Computed values

Compound	Space group	Method	Lowest ω_opt(Γ) (< 0 if imaginary) [cm⁻¹]
MgCdHg2Se4	Cm	DFT (r2SCAN)	19.53